A Ga monovacancy paired with Si replacing Ga in GaP (charge 0, spin 1, about Cs symmetry, nucleus: P with 1 Si at 2.23 Å and 2 Ga at 2.38 Å, 3.69 Å from the atom with the most spin) was studied in DD-PBE0 on HSE06 geometries (remark: rough, as it's sensitive to the k-mesh; the isotropic part lacks core polarization), where its isotropic ³¹P hyperfine coupling a equals 46.8 MHz and its axial ³¹P hyperfine coupling b (A∥ = a + 2b) equals 10.2 MHz.